Simulation summary

Compound & Case & Theory & Remark & Result \\
\hline
a-TiO$_{2}$ with an OH site density of 4.1 sites/nm² & MoCl5 adsorbed on a full inhibitor layer of acetylacetone (enol) (bound by Hacac + OH* → C5H7O2* + H2O; 2.0 per nm²), less one molecule per cell,, in-plane cell area 1.46 nm², pressure of the gas 10 Pa & transition-state theory on rev-vdW-DF2//r2SCAN+rVV10 & not checked against measurements; one patch of a glass that a learned potential made; with estimated vibrations & log10 of the equilibrium fractional coverage by the intact molecule at 400 °C, ignoring reactions -5.9 \\
a-Al$_{2}$O$_{3}$ with an OH site density of 7.2 sites/nm² & 1-hexyne adsorbed, in-plane cell area 1.11 nm², pressure of the gas 10 Pa & transition-state theory on HSE06-D3(BJ)//r2SCAN+rVV10 & not checked against measurements; includes a surface proton's move; one patch of a glass that a learned potential made; the slab has a lower form & log10 of the equilibrium fractional coverage by the intact molecule at 250 °C, ignoring reactions -4.5 \\